Calculated properties

FeTa₅ [P4/mmm, No. 123], -2.4% equibiaxial strain in (100); r2SCAN+rVV10; magnetic moment 0.11 μB/atom